Computed values

Crystal, Case, Theory, Remark, Energy change on moving the solute from its most stable site in bulk Rh to this site (negative if bound) [eV]
"asymmetric CSL boundary of fcc Rh with an C interstitial, Σ75, 52.2°, (3 -4 0)/(2 -11 10)", "site ranked 17 of 141 from the most stable by a learned potential, 0.92 solute atoms per nm²", RPBE, not checked against measurements, -0.48